Computed values

* interstitial potassium near the Si<sub>4</sub>O<sub>5</sub>N<sub>2</sub>/Si(001) heterointerface, 0.3 Å into the Si from interface 2, bonded to 1 H + 2 N + 6 O at charge +1, bonded to 1 H + 2 N + 2 O + 2 Si at charge -1: HSE06 hybrid DFT (remark: one site in one model; one charge is only metastable; includes a wider rearrangement of the stack; its depth differs with its charge; this method missed its lab check) trap energy E<sub>T</sub> − E<sub>V</sub> for the +1/-1 transition, with respect to the a-Si<sub>4</sub>O<sub>5</sub>N<sub>2</sub> valence band 4.35 eV, separation between the amorphous Si<sub>4</sub>O<sub>5</sub>N<sub>2</sub> conduction-band edge and the +1/-1 trap level, E<sub>C</sub> − E<sub>t</sub> 1.65 eV